We ran r²SCAN on the (10-11) surface of NaInO2 in R-3m (ending in half a plane of Na over O) and found that its filled surface-state position with respect to the VB maximum is 0.44 eV and its mean of the two principal surface stresses (tension positive) is 0.8 N/m. We ran r²SCAN on a (001) slab of tetragonal CuNiHfSi2 in I-4m2 (outermost layer a half layer of NiCu, subsurface Si) and found that its perpendicular relaxation of the outermost nickel atoms away from the slab's central plane is -0.50 Å and its perpendicular relaxation of the outermost copper atoms away from the slab's central plane is -0.41 Å. We ran r²SCAN on a (101) slab of tetragonal AlCuTeO6 in P42nm (outermost layer O, subsurface Al, from the bulk band edges) and found that its ionization energy is 7.31 eV. We ran r²SCAN on a dilute solid solution of aluminum in orthorhombic PdIrB in Fdd2 (remark: it replaces Pd; with a chemical potential of -0.4 eV for the replaced atom) and found that its solution energy relative to the elemental solute is -1.77 eV. We ran r²SCAN on a (103) slab of tetragonal ZnPt3Ni2 in P4/mmm (outermost layer ZnPt3Ni2, subsurface ZnPt3Ni2) and found that its work function φ is 4.97 eV. We ran r²SCAN on a dilute Fe solute in Mg2CoIr5B2 in P4/mbm (remark: it replaces Co; with a chemical potential of -0.34 eV for the replaced atom) and found that its solution energy relative to the elemental solute is -0.87 eV. When Sb on Sn's site in Cd2SnSiP4 in I-4 (in the growth that favours it most) is calculated with r2SCAN with HSE06 band edges, the formation energy ΔEf with the Fermi level at the center of the bandgap is 1.01 eV. We ran HSE06 on a (010) slab of orthorhombic Ag2BaSiS4 in I222 (outermost layer 2 S, subsurface BaAg2Si, from the bulk band edges) and found that its electron affinity (EA) is 3.42 eV.